Simulation summary

Crystal  System  Functional  Remark  Base-10 logarithm of the equilibrium fractional coverage of the intact adsorbate at 250 °C, without reactions
Cl-passivated Si(100)-2×1 with each dimer atom bonded to one Cl  AsH3 adsorbed, 10 Pa gas pressure, 1.18 nm² cell  transition-state theory on r²SCAN+rVV10  not checked against measurements  -9.0
bare W(110)  (diethylamino)trimethylsilane adsorbed, 1.13 nm² cell, gas at 10 Pa  transition-state theory on r²SCAN+rVV10  -  -3.6